Simulation summary

[DFT-PBE] CdAlInO₄ [#74]: ΔH_mix relative to CdIn₂O₄ (Fd3̄m) and CdAl₂O₄ (Fd3̄m) = 33.35 meV/atom